r²SCAN+rVV10 run on clean Ru(0001) surface, tetrakis(ethylmethylamido)hafnium adsorbed on a full inhibitor layer of pyridine (bound by pyridine → pyridine*; 2.5 per nm²), less one molecule per cell,, cell footprint 1.57 nm² finished: minimum H(molecule)–Ru(surface) distance = 2.22 Å, height of the precursor Hf atom above the topmost heavy atom of the undisturbed layer = 2.9 Å, sum of the Bader net atomic charges over the adsorbed molecule = 0.03 e